crystal; space group; functional; energy relative to the C222 structure [meV/atom]
SiSn; F-43m; r²SCAN; -280.1
CuAu-ordered In0.5Ga0.5Sb; P-4m2; r²SCAN; -236.1